Simulation summary

At the TPSS level, a sheet of InS (-0.75% uniaxial strain in its plane, at right angles to a shortest lattice vector) (remark: doubtful) shows a hole mass (harmonic mean over directions) of 3.910 m_e.
At the DFT (PBE) level, Li2PbMgP2O8 [P-3] (remark: doubtful) shows a hole mass (harmonic mean over directions) of 4.375 m_e.
According to DFT (PBEsol), Ga₅AlP₃As₃ [No. 8] (uniaxial strain ε = -2% along [100]) has a hole mass (harmonic mean over directions) of 0.170 m_e, an energy relative to the unstrained cell of 2.405 meV/atom and a uniaxial stress, positive in tension of -1.766 GPa.
According to revPBE, thortveitite-type In2Ge2O7 [C2/m] (at 12 GPa) (remark: doubtful) has a hole mass (harmonic mean over directions) of 1.814 m_e.